{"compound": "diffusion of the pair of substitutional Co and a vacancy on Ni sites along the (110) twin boundary in MnP-type NiSi", "method": "RPBE", "remark": "not checked against measurements", "segregation energy relative to the same defect in bulk NiSi (negative = favourable) [eV]": -0.40}